Calculations on diffusion of the pair of substitutional Mg and a vacancy on Ni sites along the (011) twin boundary in MnP-type NiSi with GGA-PBEsol (remark: not checked against measurements) yield a defect segregation energy with respect to bulk NiSi (negative = bound) of -0.92 eV.